DFT results

Formula & Case & Functional & Remark & Result \\
\hline
film of Cu(001) on C(111) (diamond type) & - & r2SCAN+rVV10 with HSE06 band edges & - & electron barrier height 3.77 eV \\
L12 CuAu3(100)/orthorhombic Sr3Sn2O7(100) & - & r2SCAN+rVV10 with HSE06 band edges & this method failed a lab check: a barrier's change between two metals on one substrate & electron barrier height 1.34 eV; hole barrier height 2.79 eV \\
film of Ru(0001) on rock salt-structured NaCl(110) & - & r2SCAN+rVV10 with HSE06 band edges & - & electron barrier height 2.63 eV \\
tetragonal HfH2(112)/cubic TiCoSb(110) & - & r2SCAN+rVV10 with HSE06 band edges & this method failed a lab check: a barrier's change between two metals on one substrate & electron barrier height 0.76 eV; hole barrier height 0.64 eV \\
P4/mmm TiAl(110) on Ia-3d Y3Al5O12(100) & - & r2SCAN+rVV10 with HSE06 band edges & this method failed a lab check: a barrier's change between two metals on one substrate & electron barrier height 1.26 eV; hole barrier height 4.98 eV \\
film of Ta(110) on rock salt-structured MgO(001) & - & r2SCAN+rVV10 with HSE06 band edges & - & electron barrier height 2.74 eV \\
YTe in contact with AlGaN2(0001) & - & r2SCAN with HSE06 band edges & this method failed its lab check & electron barrier height 2.19 eV; hole barrier height 2.00 eV \\
chlorine in an interstitial site at the interface of a NiSi2(111) film on Si(111) with type-B orientation & 1.95×10¹⁴/cm² & r2SCAN meta-GGA & another sort of site lies lower; an idealized interface; this method failed its lab check & n-type Schottky barrier height 0.16 eV; p-type SBH 0.62 eV \\
Hf5Ge3 in contact with Ge(111) & - & r2SCAN with HSE06 band edges & - & electron barrier height 0.49 eV; hole barrier height 0.16 eV \\
rhombohedral Ni3Se2(10-11)/cubic PtP2(100) & - & r2SCAN+rVV10 with HSE06 band edges & this method failed a lab check: a barrier's change between two metals on one substrate & electron barrier height 1.02 eV; hole barrier height 0.74 eV \\
hexagonal Zr(10-11)/hexagonal InGaO3(10-10) & - & r2SCAN+rVV10 with HSE06 band edges & this method failed a lab check: a barrier's change between two metals on one substrate & electron barrier height -0.04 eV; hole barrier height 3.33 eV \\
RhSi in contact with O-terminated diamond(111) & - & r2SCAN with HSE06 band edges & this method failed its lab check & electron barrier height 2.85 eV; hole barrier height 2.44 eV \\
ErSb in contact with ZnSe(001) & - & r2SCAN with HSE06 band edges & this method failed a lab check: a barrier's change between two contacts on one III–V crystal; this method failed a lab check: a barrier's change between two nitrides or other such compounds on Si or Ge; 4f levels left out & electron barrier height 0.98 eV; hole barrier height 1.31 eV \\
hexagonal Pt2Si3(0001)/cubic GaSb(110) & - & r2SCAN+rVV10 with HSE06 band edges & this method failed a lab check: a barrier's change between two metals on one substrate & electron barrier height 0.57 eV; hole barrier height 0.05 eV \\
IrSn in contact with GaN(0001) & - & r2SCAN with HSE06 band edges & this method failed its lab check & electron barrier height 0.97 eV; hole barrier height 2.18 eV \\
film of Zn(0001) on shcherbinaite-structured V2O5(001) & - & r2SCAN+rVV10 with HSE06 band edges & - & electron barrier height 0.54 eV \\
fluorite-type PtIn2(110)/half-Heusler YPtSb(110) & - & r2SCAN+rVV10 with HSE06 band edges & this method failed a lab check: a barrier's change between two metals on one substrate & electron barrier height 0.71 eV; hole barrier height -0.06 eV \\
cubic HfW2(100)/orthorhombic SrBi2Ta2O9(100) & - & r2SCAN+rVV10 with HSE06 band edges & this method failed a lab check: a barrier's change between two metals on one substrate & electron barrier height 0.72 eV; hole barrier height 3.02 eV \\
HfRh3 in contact with ZnSe(001) & - & r2SCAN with HSE06 band edges & this method failed its lab check & electron barrier height 0.35 eV; hole barrier height 1.94 eV \\
1L InSe on an Os(10-10) electrode & - & r2SCAN+rVV10 with HSE06 band edges & the sheet didn't stay whole; this method failed a lab check: a barrier's change between two contacts, against spectra & electron barrier height 0.922 eV; hole barrier height 1.49 eV \\
orthorhombic HfSi2(010)/orthorhombic AgCuS(010) & - & r2SCAN+rVV10 with HSE06 band edges & this method failed a lab check: a barrier's change between two metals on one substrate & electron barrier height 0.77 eV; hole barrier height 0.35 eV \\
Fm-3m YSb(100) on P63/mmc BaNiO3(11-20) & - & r2SCAN+rVV10 with HSE06 band edges & this method failed a lab check: a barrier's change between two metals on one substrate & electron barrier height 0.49 eV; hole barrier height 2.70 eV \\
Ni3Sn4 in contact with 6H-SiC(000-1) & - & r2SCAN with HSE06 band edges & this method failed its lab check & electron barrier height 1.42 eV; hole barrier height 1.49 eV \\
HfIr3 in contact with O-terminated diamond(100) & - & r2SCAN with HSE06 band edges & this method failed its lab check & electron barrier height 3.11 eV; hole barrier height 2.19 eV \\